First-principles data

r2SCAN run on CrCo₂ (space group Fmmm, no. 69) finished: density of states within about 0.4 eV of the Fermi level = 1.352 states/eV per atom, highest zone-centre vibration of the computed cell = 315.5 cm⁻¹
HSE06 run on HfPbO₄ (space group Pmmm, no. 47), on the lattice of HfSnO4 finished: theoretical band gap = 2.5 eV
LDA run on Al₅PSb₄ (space group R3m, no. 160) finished: electron effective mass = 0.15 electron masses
r2SCAN run on HfNi₂Si₂ (space group I4/mmm, no. 139), at 10 GPa (remark: without LO-TO splitting) finished: highest zone-center phonon = 560 cm⁻¹
PET-MAD-S 1.6 (machine-learned potential) run on Ga₅P₃As₂ (space group R3m, no. 160) finished: lowest optical phonon at the zone centre (negative if imaginary) = 48.07 cm⁻¹, mean lattice thermal conductivity at 300 K = 34.02 W/(m K), lattice thermal conductivity across the c axis at 300 K = 37.68 W/(m K), mean lattice thermal conductivity at 300 K with a single isotope of each element = 34.94 W/(m K)
PBEsol run on W₃VGeSi₇ (space group P4mm, no. 99) finished: formation energy = -0.4 eV per atom
PBEsol+D3(BJ) run on InGa₄P₂As₃ (space group R3m, no. 160), at 1 GPa finished: theoretical band gap = 0.5 eV
r2SCAN run on InAl₂BAs₄ (space group P3m1, no. 156) finished: lowest optical phonon at the zone centre (negative if imaginary) = 45.08 cm⁻¹